## Mg3ZnO4 [C2/m], (010) surface, 6.0 Å film
HSE06@PBE results
electron affinity χ: 2.9 eV

## KCaCO3F [P-6m2], neutral O vacancy, 28-atom cell, from the pure elements
PBEsol results
remark: doubtful: it includes the strain energy of another functional's geometry
formation energy: 4.9 eV

## Bi₂Sb₂S₃Te₃, Hf_Sb center (site 1 of 2) in a sheet, 1-in-4 replacement
PW91 results
remark: doubtful: it includes the strain energy of another functional's geometry
substitution energy E_sub: -2.5 eV

## hexagonal ordered Hf₀.₅Zr₀.₅N (11-20) surface [P-6m2, No. 187], 4.8 Å thick film
PBE results
surface formation energy: 2.4 J/m²

## zinc-blende AlP (110) surface [F-43m, No. 216], 11.6 Å thick film
HSE06@PBE results
calculated smallest direct gap: 2.470 eV
measured: bulk AlP (zincblende, F-43m): smallest direct gap 3.58 eV (300 K)

## monoclinic SnPI [Cm, No. 8]
PET-MAD-S 1.6 (machine-learned potential) results
formation energy: 0.0 eV atom⁻¹

## orthorhombic ordered Hf₀.₅Zr₀.₅O₂ (100) surface [Pmmn, No. 59], 5.4 Å thick film
PBE results
remark: doubtful: it includes the strain energy of another functional's geometry
surface formation energy: 1.8 J/m²

## monoclinic ordered Si₀.₅Sn₀.₅ [Cm, No. 8]
PBEsol results
V/N: 27 Å³ per atom